First-principles data

- monoclinic HfO2 (P21/c), Cu on Hf's site, charge -1, spin 1, about C1 symmetry, nucleus: O with 3 Hf at 2.13 to 2.22 Å and 1 Cu at 2.15 Å, 2.15 Å from the atom with the most spin: PBEsol on HSE06 geometries (remark: the ground state is unsure) ¹⁷O hyperfine coupling (Axx + Ayy + Azz)/3 -15.5 MHz, anisotropic part b of the ¹⁷O hyperfine interaction (A∥ = a_iso + 2b) -9.39 MHz, ¹⁷O nuclear quadrupole coupling e²Qq/h -2.21 MHz, local spin population from Voronoi analysis 0.123 electrons
- alpha-quartz SiO2, pair made of arsenic at the silicon position and arsenic at the silicon position, charge +1, spin 1/2, about C1 symmetry, nucleus: O with 1 Si at 1.66 Å and 1 As at 1.68 Å, 4.41 Å from the atom with the most spin: PBEsol on HSE06 geometries (remark: this charge is never the stable one) ¹⁷O hyperfine coupling (Axx + Ayy + Azz)/3 -9.17 MHz, anisotropic part b of the ¹⁷O hyperfine interaction (A∥ = a_iso + 2b) -3.28 MHz, ¹⁷O nuclear quadrupole coupling e²Qq/h -7.97 MHz, local spin population from Voronoi analysis 0.019 electrons
- corundum (Al2O3), pair made of hydrogen at an interstitial site and hydrogen at an interstitial site, charge -1, spin 1/2, about C1 symmetry, nucleus: O with 4 Al at 1.86 to 2.11 Å and 1 H at 2.02 Å, 2.02 Å from the atom with the most spin: r²SCAN on HSE06 geometries (remark: this charge is never the stable one; in a test radical the isotropic part was over 25% off the all-electron value) ¹⁷O hyperfine coupling (Axx + Ayy + Azz)/3 -42.5 MHz, anisotropic part b of the ¹⁷O hyperfine interaction (A∥ = a_iso + 2b) -11.2 MHz